DFT results

DFT (r2SCAN) gives AmSiO4 [I41/amd] an incompressibility of 164 GPa.
DFT (r2SCAN) gives TlGa₂N₃ [Cmc2₁] an incompressibility of 163 GPa.
DFT (r2SCAN) gives NdB₃N₄ [P6̄2c] an incompressibility of 255 GPa.
DFT (r2SCAN) gives orthorhombic Ca₃AsN an incompressibility of 65 GPa.
DFT (r2SCAN) gives NaNi28Zn22Ga5 [C2/m] an incompressibility of 163 GPa.
r2SCAN+rVV10 gives (NH₄)₂Cd(NH₃)₂(C₂O₄)Cl₂ [P1̄] an incompressibility of 26 GPa.
DFT (r2SCAN) predicts that SrCu₂GeSe₄ [Ama2] has an incompressibility of 47 GPa.
DFT (r2SCAN) predicts that TbGa₃ [P6₃/mmc] has an incompressibility of 79 GPa.
DFT (r2SCAN) gives Zr₄BN [Imma] an incompressibility of 125 GPa.
r2SCAN+rVV10 gives WCd7As16 [I222] an incompressibility of 51 GPa.
DFT (r2SCAN) predicts that Co₄Ge₃As [P1̄] has an incompressibility of 160 GPa.
DFT (r2SCAN) predicts that Mg₂In₄SeS₇ [Cm] has an incompressibility of 73 GPa.
DFT (r2SCAN) gives LiScGeO₄ [P4₁22] an incompressibility of 140 GPa.
DFT (r2SCAN) gives anti-Ruddlesden-Popper Sr₄P₂O an incompressibility of 54 GPa.
DFT (PBEsol) predicts that Ta₂BS₂ [R3̄m] has an incompressibility of 59 GPa.
DFT (r2SCAN) gives TaNbN₂ [Pmm2] an incompressibility of 346 GPa.
r2SCAN+rVV10 gives NaTaSe₂ [P6̄m2] an incompressibility of 74 GPa.
DFT (r2SCAN) gives WSb₂O₆ [P2₁/c] an incompressibility of 54 GPa.
DFT (r2SCAN) gives pyrochlore Dy₂Pd₂O₇ an incompressibility of 205 GPa.
r2SCAN+rVV10 gives RbAlTiO4 [P-1] an incompressibility of 110 GPa.
r2SCAN+D4 predicts that AgTe [P3̄m1] has an incompressibility of 27 GPa.
DFT (r2SCAN) predicts that Ru3GaGe2 [Cmmm] has an incompressibility of 232 GPa.
DFT (r2SCAN) predicts that ZnMo3S4 [P1] has an incompressibility of 88 GPa.
DFT (r2SCAN) gives Y₃ThN₄ [Pm3̄m] an incompressibility of 175 GPa.